DFT results

GaS multilayer of 4 layers with stacking sequence AbbA, CaaC, AbbA, BccB, stacking order: bottom → top, anions: uppercase by optB86b-vdW (remark: not checked against measurements) → interlayer distance between the facing atomic planes of layers 1 and 2 from the bottom 3.116 Å, interlayer distance between the facing atomic planes of layers 2 and 3 from the bottom 3.114 Å, interlayer distance between the facing atomic planes of layers 3 and 4 from the bottom 3.116 Å
a 4-layer stack of GaSe in AbbA BccB CbbC AccA stacking, sites lettered from the bottom, anions in capitals by optB86b-vdW (remark: not checked against measurements; sensitive to the choice of valence shells) → interlayer distance between the facing atomic planes of layers 1 and 2 from the bottom 3.205 Å, interlayer distance between the facing atomic planes of layers 2 and 3 from the bottom 3.240 Å, interlayer distance between the facing atomic planes of layers 3 and 4 from the bottom 3.205 Å